CsKS(100) (No. 129), 7.6 Å thick by HSEsol => IP 3.33 eV
NiSn(10-11) (No. 191), 11.4 Å thick by DFT (LDA) => work function 4.76 eV